| Formula | Space group | Method | Result |
|---|---|---|---|
| TiVSe4 | No. 10 | r2SCAN+rVV10 | V/N 21.2 Å^3/atom |
| Sr2Pt4P3 | No. 119 | r²SCAN | elongation of the equilibrium morphology 1.05; flatness of the equilibrium crystal habit 1; mean surface energy of the equilibrium morphology 0.87 J/m^2; formation energy ΔE_f for a 5 nm crystallite -0.906 eV per atom; Wulff crystal sphericity 0.91 |